Simulation summary

compound & space group & case & functional & remark & result \\
\hline
trigonal Pb$_2$SnSi$_3$Ge$_6$ & P31m & neutral vacancy on the Pb sublattice (V$_{\mathrm{Pb}}$), 36-atom simulation cell, with respect to the elemental phases & r2SCAN+rVV10 & doubtful: it includes the strain energy of another functional's geometry & ΔE$_f$ 1.22 eV \\
CdHgSe2 & P3m1 & (11-20) surface, 8.8 Å film & r²SCAN & doubtful: it includes the strain energy of another functional's geometry & surface energy 0.23 J/m² \\
trigonal ZrHf$_2$CN$_2$ & P$\bar{3}$m1 & - & optB88-vdW & - & average DOS within approximately ±0.2 eV of the Fermi level 0.275 states/eV per atom \\
rhombohedral zinc germanium nitride(11$\bar{2}$0) surface & R3m & film thickness 6.4 Å & GGA-PBEsol & - & electron affinity χ 4.97 eV \\